With DFT (r2SCAN), we obtain for CsIO4 (I41/a) a shear modulus of 7 GPa and a Young's modulus of 19 GPa.
With DFT (r2SCAN), we obtain for Ag2BaGaTe4 (I-42m) a shear modulus of 14 GPa and a Young's modulus of 38 GPa.
Calculations on Lu3NiCu2Al3 (P-62m) with DFT (r2SCAN) yield a shear modulus of 49 GPa and a Young's modulus of 125 GPa.
With DFT (r2SCAN), we obtain for BaHgPb (P3m1) a shear modulus of 16 GPa and a Young's modulus of 41 GPa.
Calculations on gadolinium cuprate (I4/mmm) with DFT (r2SCAN) yield a shear modulus of 69 GPa and a Young's modulus of 181 GPa.
With DFT (r2SCAN), we obtain for RuPd2Be3 (P4/mmm) a shear modulus of 93 GPa and a Young's modulus of 240 GPa.
Calculations on RbAuO (I4/mmm) with r2SCAN+rVV10 yield a shear modulus of 14 GPa and a Young's modulus of 37 GPa.
With r2SCAN+rVV10, we obtain for TlHgSbTe3 (Cc) a shear modulus of 12.6 GPa and a Young's modulus of 31.7 GPa.
With r2SCAN+rVV10, we obtain for half-Heusler TaRuSb a shear modulus of 79 GPa and a Young's modulus of 209 GPa.
With r2SCAN+rVV10, we obtain for AgBiTe2 (R-3m) a shear modulus of 21 GPa and a Young's modulus of 57 GPa.
Calculations on TlAsTeO6 (P312) with DFT (r2SCAN) yield a shear modulus of 31 GPa and a Young's modulus of 80 GPa.
With DFT-PBE, we obtain for KNa5O3 (P21/m) a shear modulus of 22 GPa and a Young's modulus of 55 GPa.
Calculations on Cs3AuPbGe3 (P21/m) with r2SCAN+rVV10 yield a shear modulus of 9 GPa and a Young's modulus of 23.4 GPa.
With r2SCAN+rVV10, we obtain for Sr2C3ON4(CO3) (P1) a shear modulus of 31 GPa and a Young's modulus of 81 GPa.
With r2SCAN+rVV10, we obtain for Ag2HgO2 (C2/c) a shear modulus of 7 GPa and a Young's modulus of 21 GPa.
With DFT (r2SCAN), we obtain for SrPdF6 (R-3m) a shear modulus of 25 GPa and a Young's modulus of 67 GPa.
With r2SCAN+rVV10, we obtain for NaTl2SbTe4 (I-42m) a shear modulus of 6 GPa and a Young's modulus of 16 GPa.
With DFT (r2SCAN), we obtain for Lu2PbC (P63/mmc) a shear modulus of 58 GPa and a Young's modulus of 143 GPa.
With DFT (r2SCAN), we obtain for Eu3BiN (Pm-3m) a shear modulus of 37.5 GPa and a Young's modulus of 92 GPa.
With DFT (r2SCAN), we obtain for EuRhSn2 (Cmcm) a shear modulus of 35 GPa and a Young's modulus of 90 GPa.
With DFT (r2SCAN), we obtain for Re2Fe3Si (P63/mmc) a shear modulus of 119 GPa and a Young's modulus of 308 GPa.
Calculations on Tb2Mg (I4/mmm) with DFT-PBE yield a shear modulus of 19 GPa and a Young's modulus of 49 GPa.
With DFT (r2SCAN), we obtain for MnTc2N3 (P4/mmm) a shear modulus of 167 GPa and a Young's modulus of 420 GPa.
With DFT (r2SCAN), we obtain for Sc3Ni2AgAl3 (P-62m) a shear modulus of 51 GPa and a Young's modulus of 132 GPa.
Calculations on NaB3O5 (C2/c) with r2SCAN+rVV10 yield a shear modulus of 47 GPa and a Young's modulus of 113 GPa.
Calculations on CrTaO2(OH)4 (P1) with DFT (r2SCAN) yield a shear modulus of 61.1 GPa and a Young's modulus of 137 GPa.
With DFT (r2SCAN), we obtain for LaPtGa4 (Cmcm) (spin polarization neglected) a shear modulus of 46.6 GPa and a Young's modulus of 119 GPa.
With DFT (r2SCAN), we obtain for BaZnOSe (P63mc) a shear modulus of 25 GPa and a Young's modulus of 66 GPa.
Calculations on LaAu5Sb2 (R3) with DFT (r2SCAN) yield a shear modulus of 20 GPa and a Young's modulus of 55 GPa.
Calculations on SrSnF4 (P4/nmm) with r2SCAN+rVV10 yield a shear modulus of 18 GPa and a Young's modulus of 46 GPa.
With DFT (r2SCAN), we obtain for Na2BaSn (Fm-3m) a shear modulus of 15 GPa and a Young's modulus of 37 GPa.
With DFT (r2SCAN), we obtain for CuSi2P3 (Cmc21) (spin polarization neglected) a shear modulus of 65 GPa and a Young's modulus of 161 GPa.